Calculated properties

We ran DFT (PBEsol) on Ga₂AlSb₃ (110) in #20 (11.6 Å thick film) and found that its ionization potential is 4.60 eV.
We ran DFT (PBE) on the Se_As defect in In₃AsSb₂ in #8 (site fraction 1/5) and found that its unit-cell edge length a is 7.994 Å, its lattice parameter b is 13.80 Å, its c is 4.626 Å, its doped-site bond distance d_avg, averaged over the 4 nearest neighbours is 2.828 Å and its ΔV_atom/V_atom is 1.133 %.
When the V_Y⁰ defect in YNi₂Si₂ in #139 (25-atom supercell) is calculated with DFT (PBEsol), the density of electronic states g(E) within roughly 0.4 eV on either side of the Fermi level is 0.634 states/eV per atom.
When Pb₅S₄Se (11-20) in #166 (4.3 Å thick film) is calculated with PET-MAD-S 1.6 (machine-learned potential), the specific surface energy is 0.22 J/m2.